Computed values

crystal	symmetry	system	theory	remark	result	measured
MoReS$_{4}$	P-6m2, no. 187	-	MACE-MPA-0 (machine-learned potential)	doubtful: it includes the strain energy of another functional's geometry	formation energy -0.59 eV per atom	-
YGaS$_{3}$	R3c, no. 161	at 0.5 GPa	DFT (PBEsol)	-	bulk modulus 65 GPa	-
BaBF$_{4}$I	F-43m, no. 216	-	DFT (PBE)	-	lowest optical phonon at the zone centre (negative if imaginary) 28.34 cm⁻¹; mean electronic relative permittivity 2.819; long-wavelength refractive index (mean over directions) 1.679; birefringence (extraordinary less ordinary index) 0.000	-
cubic BaSnO$_{3}$	-	-	DFT (LDA)	-	shear modulus (Hill average) 102.9 GPa; Young's modulus (Hill average) 255.8 GPa; elastic constant C11 310.9 GPa; elastic constant C12 92.79 GPa; elastic constant C44 99.04 GPa	shear modulus 99.9 GPa (cubic, ceramic), Young's modulus 244 GPa (cubic, ceramic, 298 K, about 95% dense)
La$_{3}$Ti$_{2}$N$_{3}$O$_{4}$	I-4m2, no. 119	-	LAK	-	mean electron effective mass 0.55 electron masses	-
HgTe	F-43m	at 2 GPa	PBE+D3	-	calculated band gap 0.00 eV	HgTe (F-43m) at ambient pressure: band gap 0.0 eV (300 K)
Co$_{3}$NiSi$_{8}$	R-3m, no. 166	-3% uniaxial strain along [1-100], other dimensions held	DFT (PBE)	-	density of states within about 0.4 eV of the Fermi level 0.263 states/eV per atom; energy relative to the unstrained cell 11.05 meV/atom; uniaxial stress, positive in tension -9.271 GPa	-
CoSe	Cmcm, no. 63	+1% biaxial strain in the (001) plane	MACE-MPA-0 (machine-learned potential)	-	energy relative to the unstrained cell 2.125 meV/atom; mean in-plane stress, positive in tension 2.240 GPa	-
AlSiGeTaO8	I-4m2	-	DFT (r2SCAN)	-	formation energy -2.71 eV per atom	-
CdMnZnS$_{3}$	Imm2, no. 44	+0.75% biaxial strain in the (001) plane	DFT (PBEsol)	-	longest distance from Zn to its first shell of neighbours 2.344 Å; strain normal to the (001) plane -1.006 %	-
Rh$_{3}$PtNi$_{2}$Al$_{6}$	P4mm, no. 99	-0.75% biaxial strain in the (001) plane	AM05	-	volume 12.8 Å³ per atom	-
ZnCo4O7	C2/c	-	DFT (r2SCAN)	-	net magnetic moment 0.00 μB per atom	-